With B2GP-PLYP-D3(BJ)//ωB97X-D3(BJ), we obtain for the gas-phase dissociation AlH(OMe) → Al(OMe) + H (remark: not checked against measurements) a bond dissociation energy at 0 K of 1.41 eV.
Calculations on (2,4-dimethylpentadienyl)(ethylcyclopentadienyl)ruthenium adsorbed on a full inhibitor layer of bis(dimethylamino)dimethylsilane (bound by SiMe2(NMe2)2 → SiC6H17N2* + ½ H2; 1.9 per nm²), less one molecule per cell, on clean (0001) facet of Ru (simulation cell cross-section 1.57 nm²) with rev-vdW-DF2//r²SCAN+rVV10 (remark: not checked against measurements) yield an adsorption energy for molecular (undissociated) adsorption, negative if favourable of -1.08 eV.
Calculations on gaseous ZrCpMe2 (name: (cyclopentadienyl)dimethylzirconium) with CCSD(T)//ωB97X-D3(BJ) (remark: not checked against measurements) yield an ionisation energy (vertical) of 6.22 eV, an adiabatic IP of 5.96 eV and a vertical electron affinity (VEA) of 0.39 eV.
Calculations on interstitial C in diamond-cubic Ge [Fd-3m] (charge +1, 1 unpaired electron) with PBEsol (remark: rough, as its electronic state depends on the k-points) yield a shortest C–Ge interatomic distance of 1.87 Å and a carbon–germanium separation for the 2nd to 3rd closest neighbouring germanium atoms of 1.94 Å.
With LAK on r²SCAN geometries, we obtain for a Zn atom (bonded to 4 O at 1.91 to 2.09 Å) in a-InGaZnO4 at a low density of 5.24 g/cm³ (no defects, quench #4) (remark: such values missed their lab check; a learned potential made the glass) a ⁶⁷Zn C_Q of 17.6 MHz.
With r²SCAN ΔSCF on r²SCAN+rVV10 geometries, we obtain for a C atom (in C4H13N2Si; bonded to 3 H and N; one of 4 alike) of the adsorbed product of the step Si-H* + SiH(NMe2)3 → Si-SiH(NMe2)2* + HNMe2 on Si(100)-(2×1) with two H atoms per dimer, one at each end (coverage 0.85 × 10¹⁴ cm⁻²) (remark: its lab check passed, but had no case like this; the product may have lower forms) a C 1s core-level binding energy (CLBE, from the surface's pre-adsorption vacuum level, aligned to one measured peak) of 290.06 eV.
Calculations on V_Zn in wurtzite ZnO (charge state -2, free-carrier scattering neglected, defect concentration 1 × 10²⁰ cm⁻³) with PBEsol (partly with r²SCAN force constants) + T-matrix and Boltzmann transport (remark: the same calculation in r2SCAN missed its lab check on dopants that give free carriers; the defect's scattering is probably a little low; the longest shear waves are probably too slow; a lower structure may have been missed; this charge state may not be the stable one; rough, as an atom is too loosely held to be harmonic) yield a mean defect scattering rate of 0.5 THz phonons of 1.2 ns⁻¹ and a mean defect scattering rate of 1 THz phonons of 28 ns⁻¹.
Calculations on the reaction CoCp(CO)2 → Co(C5H5)(CO)* + CO (CoCp(CO)2 = dicarbonyl(cyclopentadienyl)cobalt) on amorphous Si3N4 with 4.3 NH2 and 4.3 NH per nm² (1.16 nm² cell, gas at 10 Pa) with transition-state theory on optB88-vdW//r²SCAN+rVV10 (remark: not checked against measurements; its edge-sharing tetrahedra may be unusually reactive; one patch of a glass that a learned potential made; the slab has a lower form; with estimated vibrations) yield a −k_B d ln k_des/d(1/T) of the gaseous product at 250 °C of 0.24 eV and a log10 of the rate coefficient for desorption of the gaseous product in s⁻¹ at 250 °C of 12.6.
With r2SCAN, we obtain for Si substituting for Ni at the Σ5 (210)[001] symmetric tilt grain boundary in NiAl with the CsCl structure (solute replacing Ni at 2.7 Å from the GB plane, coverage of 1 atom per 0.73 nm²) (remark: not checked against measurements) an impurity segregation energy with respect to a substitutional lattice site in bulk NiAl (negative if bound) of -0.60 eV.
With r²SCAN-D4/SMD//B3LYP-D4, we obtain for the aqueous cleavage of the Si-N bond of Si(NH2)2(OH)-NH2 (a cluster model of silicon nitride) by HF (3 further explicit waters, etchant at 1 mol/L, associative path) (remark: this method missed its lab check) a Gibbs energy change ΔG for forming the prereaction complex from the separated reactants at 25 °C of -18.2 kJ/mol, a G(TS1) − G(separated reactants) for Si–F formation at 25 °C of 6.2 kJ/mol, a G(first intermediate, adduct) − G(separated reactants) at 25 °C of -54.6 kJ/mol, a ΔG of the second intermediate vs. separated reactants (adduct, 25 °C) of -54.0 kJ/mol, a ΔG of TS2 vs. separated reactants (Si–N cleavage, 25 °C) of -37.4 kJ/mol and a free energy of the product complex with respect to the isolated reactants at 25 °C of -100.1 kJ/mol.
Calculations on gaseous AlBr3(py) (name: tribromo(pyridine)aluminium) with ωB97M-V//ωB97X-D3(BJ) yield a C 2p contribution to the orbital occupied by the extra electron at the optimized anion geometry of 74 %, a N 2p contribution to the orbital occupied by the extra electron at the optimized anion geometry of 22 % and an rms radius of the anion orbital holding the extra electron after geometry relaxation of 2.0 Å.
With RPBE, we obtain for the jump of one solute Cr atom into a neighboring Ta vacancy in Ta [Im-3m] (2.86 Å jump with fractional vector 0.5, 0.5, 0.5) (remark: not checked against measurements) a migration energy E_m of 0.71 eV.
Calculations on a lanthanum atom occupying a tungsten lattice site in 2H-WSe2 with HSE06 (remark: not converged with the cell's size; less sure for a partly filled d or f shell; a charge may not be stable; not checked against measurements) yield a trap level E_t − E_v (−2/−3) of 1.37 eV and a trap depth E_c − E_t (−2/−3) of 0.14 eV.
Calculations on the decomposition of surface-bound CO2 to surface-bound CO and O on Mo(110) with 5.3 coadsorbed C atoms per nm² (cell cross-section 1.12 nm^2) with RPBE//rev-vdW-DF2 (remark: the surface itself rearranges; the layer has a lower arrangement that the search missed) yield a reaction barrier measured from the adsorbed reactant of 0.56 eV.
Calculations on an In atom (neighbours O at 2.09, 2.17, 2.21 and 2.26 Å; nearest metal Zn at 3.01 Å; 2.01 Å from the defect) with the most spin in its sphere at an O vacancy (charge +1; the missing O was bonded to 2 In and 1 Zn; nearest metals In at 2.0 Å, Zn at 2.1 Å, In at 2.2 Å, In at 3.1 Å and In at 3.3 Å) in amorphous In-Zn oxide (In:Zn = 1:1) with HSE06 on r²SCAN geometries (remark: not checked against measurements; a learned potential made the glass; it may ionize in a larger cell; this method's Ga and In couplings were 30 to 70% too small in two measured radicals; the isotropic part lacks core polarization; this form is never the stable one in HSE06) yield a ¹¹⁵In hyperfine tensor average (A_xx + A_yy + A_zz)/3 of 3490 MHz, a ¹¹⁵In hyperfine coupling tensor principal component (smallest in magnitude) of 3398 MHz, a ¹¹⁵In hyperfine coupling tensor principal component (intermediate in magnitude) of 3402 MHz and a ¹¹⁵In hyperfine coupling tensor principal component (largest in magnitude) of 3670 MHz.
Calculations on the gas-phase ion-pair formation e⁻ + MoCl(NMe2) → MoCl⁺ + NMe2⁻ + e⁻ with ωB97M-V//ωB97X-D3(BJ) (remark: not checked against measurements) yield a thermodynamic threshold energy at 0 K of 10.45 eV.
With r²SCAN+rVV10, we obtain for the band of the bend of NH bonded to three Al (the lower in wavenumber of 2 such; one mode per cell) at the reacting site before the step N-H* + Hf(NEtMe)4 → N-Hf(NEtMe)3* + HNEtMe on AlN(10-10) fully covered with Al–NH2 and N–H groups (one adsorbate per top-layer Al or N) (supercell cross-section 0.9 nm²) (remark: not checked against measurements) an infrared intensity per cell for polarization perpendicular to the surface of 0.8 km/mol.
With PBE0-D3(BJ)//ωB97X-D3(BJ), we obtain for the gas-phase dissociative electron attachment e⁻ + 4-ClC6H4NH2 → C6H6N (SMILES Nc1cc[c]cc1) + Cl⁻ (parent molecule: 4-chloroaniline) (remark: not checked against measurements) a thermodynamic threshold energy at 0 K of 0.67 eV.
Calculations on freestanding 2H-MoS2 (monolayer, 2% biaxial tensile strain) with one adsorbed Au atom with rev-vdW-DF2 (remark: not checked against measurements) yield a ΔH_f(q = 0) vs fcc Au of 2.45 eV.
Calculations on O2 on Si0.5Ge0.5(100) where every dimer has OH on its Si atom and H on its Ge atom, these alternating sides along the row (coverage 0.82 per nm², reacted: 2 of its O on 1 Si, inserted into a surface bond, and in the surface 1 Si-Si bond opened) with RPBE-D3//r²SCAN+rVV10 (remark: not checked against measurements; one random arrangement of the alloy; other products may be lower) yield an adsorption energy of the reacted state relative to the gas-phase molecule (negative if exothermic) of -1.95 eV.
Calculations on substitutional Si solute on the B site at a coherent (111) twin boundary in BN [F-43m, no. 216] (rotation-type twin, total supercell charge +1) with HSE06 on r²SCAN geometries (remark: not checked against measurements) yield a dopant segregation energy at the site closest to the fault plane, taken from the side of the polar fault with the lower dopant energy, negative values meaning segregation is favored of -0.027 eV and a dopant segregation energy at the most favorable site near the fault, taken from the side of the polar fault with the lower dopant energy, negative values meaning segregation is favored of -0.128 eV.
Calculations on the reaction O-H* + Hf(OtBu)4 → O-Hf(OtBu)3* + tBuOH (Hf(OtBu)4 = tetrakis(tert-butoxo)hafnium) at a full inhibitor layer of acetylacetone (enol) (bound by Hacac + OH* → C5H7O2* + H2O; 3.3 per nm²) on amorphous HfO2 with 6.7 OH per 100 Å² of surface (A = 1.19 nm², P = 10 Pa) with transition-state theory on rev-vdW-DF2//r²SCAN+rVV10 (remark: not checked against measurements; crowded by its periodic images; from a constrained structure, not a true saddle; one patch of a glass that a learned potential made; with estimated vibrations) yield a log10(k/s⁻¹) from the adsorbed state at 250 °C of -33.3.
Calculations on the gas-phase reaction Sc(MeCp)3 → Sc(cyclo[C(CH2)CHCHCHCH])(MeCp) + cyclo[C(CH3)CHCH2CHCH] with transition-state theory on ωB97M(2)//PBE0-D3(BJ) with Lindemann falloff (remark: the same calculation in ωB97M-V missed its lab check on main-group rates; the saddle lies below the separated products; a bond opens before this saddle, over an unknown barrier) yield a log10 of the upper limit to the rate constant in s⁻¹ at 300 °C in 100 Pa of N2 of -4.7.
With r²SCAN+rVV10//rev-vdW-DF2, we obtain for IrH(PF3)2(ads) → IrH(PF3)(ads) + PF3(ads) on mixed-terminated (Al/Ir) IrAl(110) (remark: this method puts whole depositions too far uphill) a ΔE_r (each adsorbed species calculated separately) of -0.54 eV.
Calculations on a vacancy of As in CuAu-I ordered InGaAs2 [P-4m2] (an ordered alloy, in its lowest form at each charge) with HSE06 (remark: not checked against measurements) yield a hydrostatic strain-induced shift in formation energy for charge state q = +1 at ΔV/V = -1.5%, with E_F at the valence band maximum of -56 meV, a hydrostatic strain-induced shift in formation energy for charge state q = +1 at ΔV/V = +1.5%, with E_F at the valence band maximum of 41 meV, a formation energy at -2% (001) biaxial strain relative to the unstrained crystal, charge state +1, Fermi level at the valence band maximum of -89 meV, a formation energy at +2% (001) biaxial strain relative to the unstrained crystal, charge state +1, Fermi level at the valence band maximum of 70 meV, a formation energy at -1% strain under uniaxial stress along [100] (tetragonal axes) relative to the unstrained crystal, charge state +1, energetically most favourable orientation, Fermi level at the valence band maximum of -51 meV and a formation energy at +1% strain under uniaxial stress along [100] (tetragonal axes) relative to the unstrained crystal, charge state +1, energetically most favourable orientation, Fermi level at the valence band maximum of -27 meV.
With r2SCAN, we obtain for F on O's site next to a vacancy of La in hexagonal La2O3 [P-3m1] (charge -2, on the O site with 4 La at 2.37 to 2.45 Å) an average net Bader charge of 2 oxygen atoms at a distance of 3.6 Å from the defect centre of -1.37 e, a Bader charge on a single O atom at 3.8 Å from the defect centre of -1.44 e, a Bader charge on a single O atom at 4.1 Å from the defect centre of -1.37 e, a Bader charge on a single O atom at 4.2 Å from the defect centre of -1.42 e, a Bader charge on a single La atom at 4.5 Å from the defect centre of 2.09 e and an average net Bader charge of 2 lanthanum atoms at a distance of 5.3 Å from the defect centre of 2.07 e.
With ωB97M-V/SMD//B3LYP-D4, we obtain for H2O2-driven In–As bond oxidation involving H3O⁺ in aqueous medium for a cluster mimicking InAs (In(OH)2(H2O)-AsH2) (3 extra explicit H2O, preassociated etchant at 1 mol/L, multistep oxidation) (remark: this method missed its lab check; B3LYP-D4 and ωB97M-V disagree, so the saddle may be misplaced; probably too high, as this functional overestimates saddles with a long O-O bond; the metal has fewer neighbors than in many solids, so may react far more easily than its film; the metal may hold too few waters; ωB97M-V's barriers on metals are below measured ones) a ΔE‡_elec(gas) contribution to ΔG‡ (25 °C) of 219.5 kJ/mol, a continuum solvation correction ΔΔG_solv to the free-energy barrier at 25 °C of -68.7 kJ/mol, a ZPE correction to the activation free energy at 25 °C of -16.4 kJ/mol, a thermal enthalpy contribution to ΔG‡ at 25 °C of 4.5 kJ/mol and an activation entropy term −TΔS‡ at 25 °C of -11.4 kJ/mol.
With rev-vdW-DF2//r²SCAN+rVV10, we obtain for the reaction O-H* + WCl5 → O-WCl4* + HCl at a full inhibitor layer of acetic acid (bound by AcOH + OH* → C2H3O2* + H2O; 5.4 per nm²) on amorphous Al2O3 with 7.2 OH per 100 Å² of surface (simulation cell cross-section 1.11 nm²) (remark: not checked against measurements; a surface atom is drawn up, over an unknown barrier; one patch of a glass that a learned potential made; other bonds change too; the reference layer relaxed to a lower form; the slab has a lower form) an energy of the separated products relative to the separated reactants of 1.00 eV.
With HSE06, we obtain for a pair made of an oxygen atom occupying a carbon lattice site and a nitrogen atom occupying a carbon lattice site in 4H-SiC (lowest-energy structure taken separately for each charge) (remark: the pair may not be bound; its two charges lie on unlike sites or axes; not checked against measurements) a trap level E_t − E_v (+2/+1) of 1.69 eV, a pressure coefficient of the energy separation from the VBM up to the (+2/+1) level of 11 meV/GPa and a pressure coefficient of E_C − ε(+2/+1) of -9 meV/GPa.
Calculations on the GeH3⁻ + H dissociation channel of electron attachment to an isolated GeH4 molecule with ωB97M-V//ωB97X-D3(BJ) (remark: not checked against measurements) yield a thermodynamic threshold energy at 0 K of 1.92 eV.
Calculations on an In atom (bonded to 7 O at 2.18 to 2.42 Å) in amorphous In2O3 (defect-free, quenched sample 1) with LAK on r²SCAN geometries (remark: such values missed their lab check, which had only other elements; a learned potential made the glass) yield a ¹¹⁵In quadrupolar coupling constant C_Q of -142 MHz.
Calculations on the reaction O-H* + Hf(NMe2)4 → O-Hf(NMe2)3* + HNMe2 (Hf(NMe2)4 = tetrakis(dimethylamido)hafnium) at a full inhibitor layer of (3-aminopropyl)triethoxysilane (bound by APTES + H* → SiC7H18NO2* + C2H6O; 1.4 per nm²) on amorphous SiO2 with 4.1 OH per 100 Å² of surface (simulation cell cross-section 1.45 nm²) with HSE06-D3(BJ)//r²SCAN+rVV10 (remark: not checked against measurements; one patch of a glass that a learned potential made; the slab has a lower form) yield a ΔE_r for forming the adsorbed products from the non-interacting reactants of -0.50 eV and an energy of the separated products relative to the separated reactants of -0.92 eV.